- P2Se3 (P21/m): DFT-PBEsol B0 24 GPa
- C4Sn3Ti (P3m1): DFT (LDA) effective mass of electrons 0.68 m_e
- S3SeTe2Zn6 (P3m1): DFT-r2SCAN E_form -0.76 eV atom⁻¹
- Sc6TaNbO2 (Fm-3m): DFT-r2SCAN DOS near EF (about ±0.2 eV) 1.250 states/eV per atom
- Pb5STe4 (C2/m): rSCAN E_form -0.52 eV atom⁻¹
- AlCaGa3 (I4mm): DFT-r2SCAN DOS near EF (about ±0.2 eV) 0.175 states/eV per atom, directionally averaged bare plasma frequency 4.745 eV, free-carrier plasma energy in the ab plane 5.481 eV, bare c-axis plasma frequency ωp,c 2.730 eV, bulk resistivity × MFP, directional mean 23.46 10⁻¹⁶ Ω m², ρ0λ within the basal plane 18.07 10⁻¹⁶ Ω m²
- CaGeIr2Si (I4mm), under biaxial strain of +2% in the (100) plane: DFT-r2SCAN calculated Eg 0.00 eV
- PtRu2Y3 (P4/mmm), keeping the Y3Ru2Ni lattice: DFT-HSE06 DOS near EF (about ±0.2 eV) 0.284 states/eV per atom
- AlPd (Pmmn), keeping the NiAl lattice: PET-OMat-S (machine-learned potential) (remark: without LO-TO splitting) top zone-centre optical mode 427 cm-1
- EuFeGe3 (I4mm): DFT-r2SCAN (remark: without LO-TO splitting) top zone-centre optical mode 297 cm-1
- B3N2P (I-4m2), under biaxial strain of -1.5% in the (110) plane: DFT-PBEsol calculated Eg 0.95 eV
- Ti3Pd (I4/mmm): HISS calculated Eg 0.00 eV
- AgBrI3Na3 (Pm-3m): WC (remark: doubtful) orientationally averaged effective hole mass (harmonic average) 0.456 m_e
- HgP2 (P63/mmc): DFT (LDA) (remark: doubtful: it relaxed to a cell whose proportions differ from the given one's by over 8%) DOS near EF (about ±0.2 eV) 0.169 states/eV per atom
- BaCsRbS4Th (P2/m): mBEEF E_form -2.02 eV atom⁻¹
- GePt (P213): DFT (LDA) DOS near EF (about ±0.2 eV) 0.326 states/eV per atom
- Pb6SSe4Te (P3m1): DFT-PBEsol min. optical phonon freq. at Γ (imag. as negative) 27.51 cm-1, lattice thermal conductivity perpendicular to the c axis at 300 K 1.233 W/mK
- Sr2AgAuO4 (C2/m), +1% biaxial strain in the (100) plane, other dimensions held: DFT-PBEsol min. optical phonon freq. at Γ (imag. as negative) 58.83 cm-1
- AuCu2In (P4/mmm): DFT-r2SCAN mean atomic volume 15.3 Å³/atom
- CdTe8Zn7 (P3m1): LDA+U effective mass of electrons 0.08 m_e
- Cl4CuY (I-4): DFT-r2SCAN (remark: doubtful: two programs disagree under PBEsol) refractive index difference ne − no 0.063
- AsCuGa2S2 (I-4m2): DFT (LDA) (remark: without LO-TO splitting) top zone-centre optical mode 361 cm-1
- CsScSe2 (C2/c): r²SCAN+D3(BJ)-ATM (remark: doubtful: it includes the strain energy of another functional's geometry) E_form -1.74 eV atom⁻¹
- LiNaSc2Se4 (I-4): DFT-PBEsol mean atomic volume 27.9 Å³/atom